[HSE06] 3C-SiC [F-43m, no. 216], vanadium-on-Si substitution, 3C polytype, charge 0, spin 1/2, about D2d symmetry, nucleus: C with 4 Si at 1.88 to 1.89 Å, 4.75 Å from the atom with the most spin, mean of 4 alike: A(¹³C) principal value (smallest in magnitude) = -0.78 MHz, ¹³C hyperfine principal value A_2 (intermediate in magnitude) = -0.85 MHz, principal ¹³C hyperfine coupling constant of largest magnitude = -1.09 MHz, core contribution to A_iso(¹³C) = 0.30 MHz